amorphous SiO2 with 4.1 OH per nm², reaction [C2H3O2]* + Zr(NMe2)4 → NMe2* + [C2H3O2]Zr(NMe2)3 (Zr(NMe2)4 = tetrakis(dimethylamido)zirconium) at a full inhibitor layer of acetic acid (bound by AcOH + OH* → C2H3O2* + H2O; 3.4 per nm²), 1.45 nm² cell, gas at 10 Pa by transition-state theory on ωB97M-V//r2SCAN+rVV10 (remark: not checked against measurements; from a constrained structure, not a true saddle; one patch of a glass that a learned potential made; the slab has a lower form; with estimated vibrations) -> Arrhenius activation energy of the reaction from the adsorbed state (250 °C) 0.17 eV, log10 of the rate constant of the reaction from the adsorbed state in s⁻¹ (250 °C) 11.4, log10 of the reverse rate constant in s⁻¹ (250 °C) 6.0, log10 of the reaction probability per collision (250 °C) -0.6
amorphous Si3N4 film surface with NH2 and NH site densities of 4.3 and 4.3 nm⁻², respectively, reaction NH2* + CF3C2H4SH → C3H4F3S* + NH3, 1.16 nm² cell, gas at 10 Pa by transition-state theory on rev-vdW-DF2//r2SCAN+rVV10 (remark: this method missed its lab check on sticking probabilities; its edge-sharing tetrahedra may be unusually reactive; one patch of a glass that a learned potential made; the slab has a lower form) -> Arrhenius activation energy of the reaction from the adsorbed state (250 °C) 0.93 eV, log10 of the rate constant of the reaction from the adsorbed state in s⁻¹ (250 °C) 2.8, log10 of the reverse rate constant in s⁻¹ (250 °C) 1.4, log10 of the reaction probability per collision (250 °C) -8.8